First-principles data

crystal & system & functional & remark & calculated centroid of the majority-spin Sn s-derived in-gap level, measured from the valence band maximum [eV] & calculated lowest energy of the majority-spin Sn s-like state in the forbidden gap, measured from the valence-band maximum [eV] & calculated upper band edge of the in-gap Sn s level (majority spin) above the VB edge [eV] & filling of the majority-spin tin s level in the gap [%] & Sn projection of the majority-spin Sn s-like in-gap band [%] \\
\hline
InAlP$_2$ (P-4m2) doped with tin to 3.4×10²⁰ cm⁻³ (3.12% of the aluminum sites) & atomically ordered alloy, neutral dopants on a regular lattice, r2SCAN cell of the dopant-free crystal, SOC off & TASK on r2SCAN geometries & not checked against measurements & 2.13 & 1.95 & 2.19 & 98 & 30 \\